Computed values

With DFT (r2SCAN), we obtain for a Ga atom (bonded to 4 O; 3.84 Å from the defect) at interstitial H (charge +1; as a hydroxyl; nearest metals Zn at 2.4 Å, In at 2.6 Å, In at 2.7 Å, In at 2.8 Å and In at 2.8 Å) in melt-quenched amorphous InGaZnO4 (quench rate 3 K/ps) (remark: such values missed their lab check; a learned potential made the glass) a ⁷¹Ga quadrupolar coupling constant C_Q of -13.2 MHz and a ηQ of 0.57.